DFT results

* monoclinic Sc2GeO5 (space group #15), (10-1) surface plane, outermost layer O, subsurface ScO, from the bulk band edges: HSE06 ionization energy 8.66 eV
* ZnMoO4 (space group P-1), (010) surface, ending in half a plane of O over ZnMoO (out of Zn2MoO2), half a plane of O and 3 O, from the bulk band edges: HSE06 ionization energy 8.59 eV